First-principles data

* rhombohedral ordered Ga0.2Al0.8Sb (No. 160), window: 150 450: hybrid DFT (HSE06) Raman scattering efficiency of the strongest peak in the 150–450 cm⁻¹ range (HSE06) 1190.3 10⁻⁹ per cm and steradian, HSE06-calculated total Raman efficiency S_tot in the 150–450 cm⁻¹ window without LO lines 3411.0 10⁻⁹ per cm and steradian, fraction of the full spectrum's integrated Raman intensity due to the strongest line from 150 to 450 cm⁻¹, calculated with HSE06 33 %, highest zone-centre vibrational wavenumber from HSE06, excluding the LO shift 335 cm^-1